At the r²SCAN level, Ag2 Ga1 Mg5 (space group Pbam) shows a K_0 of 56 GPa.

According to r2SCAN+rVV10, Ag1 Ba2 Cu1 (space group R3m) has a K_0 of 18 GPa.

At the r²SCAN level, Ni8 Sc3 Y1 (space group P3m1) shows a K_0 of 146 GPa.

At the r²SCAN level, Bi2 Ir1 O6 Sr1 (space group P21/c) shows a K_0 of 78 GPa.

At the r2SCAN+U level, MnCrF4 (space group P21/c) shows a K_0 of 83 GPa.

According to r2SCAN+rVV10, C11H18N2O2 (space group P-1) has a K_0 of 12 GPa.

According to r²SCAN, RuPtZnAl (space group F-43m) has a K_0 of 215 GPa.

At the r²SCAN level, Cu2 Ni1 Zn5 (space group I4/mmm) shows a K_0 of 134 GPa.

According to r2SCAN+U, O12 W2 Y5 (space group C2/m) has a K_0 of 173 GPa.

At the r²SCAN level, aluminum iodate (space group P63) shows a K_0 of 40 GPa.

According to r2SCAN+rVV10, KBiSe2 (space group R-3m) has a K_0 of 38 GPa.

According to r²SCAN, Pt1 Zn2 (space group Cmcm) has a K_0 of 165 GPa.